| compound | symmetry | case | theory | remark | axial hyperfine parameter b for ¹⁸³W (with A∥ = a + 2b) [MHz] |
|---|---|---|---|---|---|
| 4H-SiC | P63mc | W on Si's site, 4H polytype, charge +1, spin 1/2, on the quasi-cubic site of Si, about Cs symmetry, nucleus: W with 4 C at 1.98 to 2.01 Å, part of the defect and with the most spin | PBEsol on HSE06 geometries | transition-metal guests' couplings missed their lab check; the orbital term is left out, and may be large; the isotropic part lacks core polarization | 23.4 |
| InGaZnO4 | P2/m | W on In's site next to a vacancy of Ga, Ga and Zn ordered in rows, charge +1, spin 1/2, on the In site with 6 O at a mean 2.19 Å, about C1 symmetry, nucleus: W with 7 O at 1.79 to 2.41 Å, part of the defect, 4.52 Å from the atom with the most spin | PBEsol on HSE06 geometries | transition-metal guests' couplings missed their lab check; not fully relaxed; the isotropic part lacks core polarization | -0.03 |